Computed values

With r²SCAN, we obtain for Mn migration by the vacancy mechanism in Ni2Al3 (space group P-3m1) (on Ni's site, paired with a vacancy of Ni) a magnetic moment of Mn at the transition state of 3.02 μ_B, a relaxation volume at the saddle point of 7.5 Å³, a shortest Mn–Al separation in the transition-state geometry of 2.45 Å and a shortest Mn–Ni separation in the transition-state geometry of 2.64 Å.
With RPBE on r2SCAN geometries, we obtain for Mn diffusing by the vacancy mechanism in wolfram (W) (space group Pm-3n, No. 223) (substituting for W, as a complex with a vacant W site) a magnetic moment of Mn at the transition state of 1.55 μ_B.